Computed values

Q: What does optB88-vdW give for hexagonal MgHg4S5 (P63mc) (remark: doubtful: it includes the strain energy of another functional's geometry)?
A: The configurational energy relative to the ordered P3m1 structure containing 20% unlike pairs is 0.281 meV per atom.